Ni3Sn-type UPt$_{3}$ (0001), 9.9 Å thick film by MVS => net magnetic moment μ 0.53 Bohr magnetons per atom